compound	space group	case	functional	remark	result
trigonal CsMgIrCl₆	P312	-	SCAN+rVV10	-	median ħω of optical transitions 9.773 eV
2H-YCuO₂	-	(0001)-plane biaxial strain: -1.5%	G0W0+BSE	-	median ħω of optical transitions 5.969 eV
triclinic Al₄B₂N₂As₃P	P1	pressure: 15 GPa	TASK	-	median ħω of optical transitions 6.267 eV
rhombohedral barium orthovanadate	R-3m	-	rMGGAC	doubtful: the differences between the cells may be largely numerical noise or rounding	median ħω of optical transitions 8.032 eV
tetragonal CuAl₃In₂Se₈	P-4	-	GGA-PBEsol	-	median ħω of optical transitions 4.590 eV
tetragonal ZnLuAlSe₄	I-4	pressure: 4 GPa	r²SCAN	-	median ħω of optical transitions 5.346 eV
CaGaNO	Pca21	-	AK13	-	median ħω of optical transitions 8.688 eV
tetragonal Cs₂GaH₄F	P4/mmm	-	HSE06+BSE	-	median ħω of optical transitions 6.263 eV
Al3GaN4	Pm-3m	-	r²SCAN	-	median ħω of optical transitions 9.830 eV
orthorhombic carbon diselenide	Cmce	-	rev-vdW-DF2	-	median ħω of optical transitions 3.184 eV
cubic xenon	Fm-3m	-	rVV10	-	median ħω of optical transitions 9.491 eV; total energy with respect to the body-centered cubic phase -10.65 meV per atom
chalcopyrite CuBSe₂	I-42d	-	r²SCAN	-	median ħω of optical transitions 5.031 eV
triclinic ZnGa₂S₂TeSe	P1	under uniaxial strain of -0.8% in the [001] direction	GGA-PBEsol	-	median ħω of optical transitions 4.790 eV; E(ε) − E(0) 0.409 meV per atom; σ_uniaxial (tensile > 0) -0.620 GPa
monoclinic SrGeP₂O₈	C2/m	(001)-plane biaxial strain: +2.4%	GGA-PBEsol	-	median ħω of optical transitions 11.27 eV; E(ε) − E(0) 8.878 meV per atom; mean biaxial stress (tension positive) 5.087 GPa
BiSeCl	P21/m	-	rev-vdW-DF2	-	median ħω of optical transitions 3.870 eV
thortveitite-type Sc2Ge2O7	C2/m	-	HSE06+BSE	-	median ħω of optical transitions 8.166 eV
trigonal ScAl₆GaN₈	P3m1	+3.6% strain along the [0001] axis, no transverse cell relaxation	r²SCAN	-	median ħω of optical transitions 8.419 eV; E(ε) − E(0) 15.51 meV per atom; σ_uniaxial (tensile > 0) 12.70 GPa
tetragonal BaCdO₂	P4/nmm	in the BaZnO₂ lattice	HSE06+BSE	-	median ħω of optical transitions 7.778 eV
Zn2BiSbO6	R-3	-	r²SCAN	-	median ħω of optical transitions 7.263 eV
rhombohedral La₂AlInO₆	R-3	in the La₂ScAlO₆ lattice	r²SCAN	-	median ħω of optical transitions 9.183 eV
MgLi2SiS4	P1	-	HSE	-	median ħω of optical transitions 7.736 eV
rhombohedral IrBO₃	R-3c	-	r²SCAN	-	median ħω of optical transitions 7.059 eV
orthorhombic InGa₄AlP₆	Pmm2	-	r²SCAN	-	median ħω of optical transitions 4.836 eV
tetragonal carbon dioxide	P4₂/mnm	-	MVS	-	median ħω of optical transitions 10.39 eV